Simulation summary

crystal	symmetry	case	method	remark	magnetization M [Bohr magnetons per atom]
manganese thiophosphate	C2/m	2D slab, 2 layers	LDA	not the ground state	1.00
Cr2O2BrCl	-	2D slab	PBE+U	-	1.00
Fe2Co3PdNi2	Pmmm	-	r2SCAN	-	1.62
D022 VAl3	I4/mmm	(100) surface, 7.5 Å film	WC	-	0.11
(010)-oriented MnFe2Co surface	Imm2	8.1 Å film	r2SCAN	-	2.72
CuCrBr4	P2/m	2D slab, 2 layers	HSE06	-	0.50
Mn2P2As3Cl3	P31m	2D slab, 2 layers	PBE	-	0.86
(11-20)-oriented IrNi3 surface	R-3m	7.8 Å film	r²SCAN+rVV10	-	0.75
Cr2Te3	R-3	(11-20) surface, 6.8 Å film	PBEsol	-	1.20
Co2NiCu	I4/mmm	-	PBE	-	0.95
(001)-oriented cobalt metal surface	Fm-3m	5.3 Å film	PBE	-	1.80
PdNi	-	(100) thin film, about 13 Å thick ({111} on the underlying cubic axes), with Au for the outermost Pd	vdW-DF-C09	-	0.45